Computed values

| Crystal | Symmetry | Method | Remark | Result | experiment |
|---|---|---|---|---|---|
| cubic NpN2 | Fm-3m | PBEsol | - | elastic stiffness coefficient c12 145.6 GPa; elastic stiffness coefficient c44 73.96 GPa; largest on-site spin moment 1.067 Bohr magnetons; Poisson's ratio (Voigt–Reuss–Hill average) 0.323; speed of sound (longitudinal, polycrystalline) 5.640 km/s; polycrystalline transverse sound velocity 2.884 km/s | - |
| cubic TiFeCoGe | F-43m | PBEsol | - | elastic stiffness coefficient c12 191.8 GPa; elastic stiffness coefficient c44 118.6 GPa; largest on-site spin moment 0.629 Bohr magnetons; Poisson's ratio (Voigt–Reuss–Hill average) 0.338; speed of sound (longitudinal, polycrystalline) 6.311 km/s; polycrystalline transverse sound velocity 3.120 km/s | - |
| tetragonal CoNi2Ga | P4/mmm | PBEsol | - | elastic stiffness coefficient c12 194.0 GPa; elastic stiffness coefficient c13 174.3 GPa; elastic stiffness coefficient c33 283.7 GPa; elastic stiffness coefficient c44 124.5 GPa; largest on-site spin moment 1.200 Bohr magnetons; spin-orbit-induced magnetic anisotropy energy (positive for an easy axis) 0.084 meV/atom | - |
| cubic CuRuFeAl | F-43m | PBEsol | - | elastic stiffness coefficient c12 186.7 GPa; elastic stiffness coefficient c44 134.1 GPa; largest on-site spin moment 2.341 Bohr magnetons; Poisson's ratio (Voigt–Reuss–Hill average) 0.392 | - |
| rocksalt SrO | Fm-3m | r2SCAN | doubtful | elastic stiffness coefficient c12 47.95 GPa; Poisson's ratio (Voigt–Reuss–Hill average) 0.236; speed of sound (longitudinal, polycrystalline) 5.903 km/s | C12 = 43.5 GPa (rock salt, single crystal), Poisson's ratio = 0.21 (cubic, 293 K, polycrystal average from single-crystal data), longitudinal speed of sound = 5.817 km/s (rock salt, single crystal, 298 K, Hill average from single-crystal constants, ultrasonic pulse) |
| tetragonal ZrPd2Co | P4/mmm | PBEsol | - | elastic stiffness coefficient c12 151.9 GPa; elastic stiffness coefficient c13 141.7 GPa; elastic stiffness coefficient c33 310.3 GPa; elastic stiffness coefficient c44 112.7 GPa; largest on-site spin moment 0.821 Bohr magnetons; spin-orbit-induced magnetic anisotropy energy (positive for an easy axis) -0.027 meV/atom | - |
| TiAl3-type VPt3 | - | PBEsol | - | elastic stiffness coefficient c12 236.2 GPa; elastic stiffness coefficient c13 219.4 GPa; elastic stiffness coefficient c33 382.9 GPa; elastic stiffness coefficient c44 157.4 GPa; largest on-site spin moment 0.507 Bohr magnetons; Poisson's ratio (Voigt–Reuss–Hill average) 0.306 | VPt3 (phase not stated): ordered moment = 1 μB (for V, 1.7 K, atomically ordered) |
| VMoMnGe | F-43m | SOGGA | not the ground state | elastic stiffness coefficient c12 179.8 GPa; elastic stiffness coefficient c44 94.61 GPa; largest on-site spin moment 0.676 Bohr magnetons; Poisson's ratio (Voigt–Reuss–Hill average) 0.351; speed of sound (longitudinal, polycrystalline) 5.848 km/s; polycrystalline transverse sound velocity 2.803 km/s | - |
| tetragonal MnCdAl2 | I4/mmm | LDA | not the ground state | elastic stiffness coefficient c12 142.8 GPa; elastic stiffness coefficient c13 64.70 GPa; elastic stiffness coefficient c33 236.4 GPa; elastic stiffness coefficient c44 63.27 GPa; largest on-site spin moment 1.266 Bohr magnetons; spin-orbit-induced magnetic anisotropy energy (positive for an easy axis) 0.009 meV/atom | - |
| Sc4ZrFe5 | P4/mmm | PBEsol | - | elastic stiffness coefficient c12 82.56 GPa; elastic stiffness coefficient c13 80.81 GPa; elastic stiffness coefficient c33 209.3 GPa; elastic stiffness coefficient c44 45.90 GPa; Poisson's ratio (Voigt–Reuss–Hill average) 0.313; speed of sound (longitudinal, polycrystalline) 5.662 km/s | - |
| tetragonal MnCoGa | I4mm | PBEsol | - | elastic stiffness coefficient c12 101.5 GPa; elastic stiffness coefficient c13 125.8 GPa; elastic stiffness coefficient c33 199.7 GPa; elastic stiffness coefficient c44 103.4 GPa; largest on-site spin moment 2.932 Bohr magnetons; spin-orbit-induced magnetic anisotropy energy (positive for an easy axis) 0.048 meV/atom | - |
| tetragonal InSbTe2 | P4/mmm | r2SCAN | - | elastic stiffness coefficient c12 51.40 GPa; elastic stiffness coefficient c44 12.07 GPa | - |